Simulation summary

CoNiScSn (F-43m) was studied in r2SCAN (remark: metallic, and in good metals electrons carry most of the heat), where its Pugh's ductility index (B/G) equals 1.72, its speed of longitudinal sound waves equals 5.55 km s⁻¹, its transverse sound velocity equals 3.17 km s⁻¹, its average sound velocity equals 3.53 km s⁻¹, its Debye temp. equals 424 K and its minimum lattice thermal conductivity κ_min equals 1.1 W/m-K.
Within r2SCAN+U, F6SrV2 (P-31m) is found to have a Pugh's ductility index (B/G) of 3.43, a speed of longitudinal sound waves of 5.12 km s⁻¹, a transverse sound velocity of 2.35 km s⁻¹, an average sound velocity of 2.64 km s⁻¹, a Debye temp. of 320 K and a minimum lattice thermal conductivity κ_min of 0.91 W/m-K.
GeMn3Ti2 (P6_3/mmc) was studied in r2SCAN (remark: metallic, and in good metals electrons carry most of the heat), where its Pugh's ductility index (B/G) equals 1.04, its speed of longitudinal sound waves equals 5.79 km s⁻¹, its transverse sound velocity equals 3.76 km s⁻¹, its average sound velocity equals 4.13 km s⁻¹, its Debye temp. equals 508 K and its minimum lattice thermal conductivity κ_min equals 1.3 W/m-K.
Pd6Sn2Ge (P-62m) was studied in r2SCAN (remark: metallic, and in good metals electrons carry most of the heat), where its Pugh's ductility index (B/G) equals 3.55, its speed of longitudinal sound waves equals 4.42 km s⁻¹, its transverse sound velocity equals 2.00 km s⁻¹, its average sound velocity equals 2.25 km s⁻¹, its Debye temp. equals 264 K and its minimum lattice thermal conductivity κ_min equals 0.72 W/m-K.
Within r2SCAN, MgPd4Cu (C2/m) (remark: metallic, and in good metals electrons carry most of the heat) is found to have a Pugh's ductility index (B/G) of 3.31, a speed of longitudinal sound waves of 4.62 km s⁻¹, a transverse sound velocity of 2.15 km s⁻¹, an average sound velocity of 2.42 km s⁻¹, a Debye temp. of 295 K and a minimum lattice thermal conductivity κ_min of 0.84 W/m-K.
Within r2SCAN, Ta2Co2Au (P4/mbm) (remark: metallic, and in good metals electrons carry most of the heat) is found to have a Pugh's ductility index (B/G) of 2.08, a speed of longitudinal sound waves of 4.77 km s⁻¹, a transverse sound velocity of 2.58 km s⁻¹, an average sound velocity of 2.88 km s⁻¹, a Debye temp. of 351 K and a minimum lattice thermal conductivity κ_min of 0.92 W/m-K.
Ga2Ir4MgMn (P4/mmm) was studied in r2SCAN (remark: metallic, and in good metals electrons carry most of the heat), where its Pugh's ductility index (B/G) equals 2.00, its speed of longitudinal sound waves equals 5.02 km s⁻¹, its transverse sound velocity equals 2.75 km s⁻¹, its average sound velocity equals 3.07 km s⁻¹, its Debye temp. equals 380 K and its minimum lattice thermal conductivity κ_min equals 1.0 W/m-K.
Within r2SCAN, TaNi4P2 (P42/mnm) (remark: metallic, and in good metals electrons carry most of the heat) is found to have a Pugh's ductility index (B/G) of 2.62, a speed of longitudinal sound waves of 6.01 km s⁻¹, a transverse sound velocity of 3.02 km s⁻¹, an average sound velocity of 3.39 km s⁻¹, a Debye temp. of 447 K and a minimum lattice thermal conductivity κ_min of 1.3 W/m-K.